DFT results

According to DFT (r2SCAN), Mo2O3 [R-3c] (-2% uniaxial strain along [11-20]) has a length of lattice vector c of 16.91 angstrom, a theoretical density of 7.652 g/cc, an avg. NN distance r<sub>NN</sub> of 2.047 angstrom, a minimum first-shell coordination distance d<sub>min</sub> of O of 2.045 angstrom, a longest O–neighbour distance in the first coordination sphere of 2.128 angstrom and a strain averaged over the two transverse directions of 0.564 %.

At the MN15-L level, 3R-TaS<sub>2</sub> [R3m] (+1% [1-100] uniaxial strain) shows a near-Fermi-level density of states (DOS, window half-width ≈ 0.2 eV) of 0.762 states/eV per atom and a ⟨v<sub>F</sub>⟩ of 2.628 10⁵ m/s.

At the hybrid DFT (HSE06) level, Te2SeSO8 [Cm] (-2.4% uniaxial strain along [100]) shows a unit-cell parameter a of 12.83 angstrom, a lattice parameter b of 6.643 angstrom, a length of lattice vector c of 4.518 angstrom, a theoretical density of 4.478 g/cc, an avg. NN distance r<sub>NN</sub> of 1.703 angstrom and a minimum first-shell coordination distance d<sub>min</sub> of O of 1.503 angstrom.

According to OFR2, Pd<sub>3</sub>Si<sub>4</sub> [R-3m] has a near-Fermi-level density of states (DOS, window half-width ≈ 0.2 eV) of 0.322 states/eV per atom.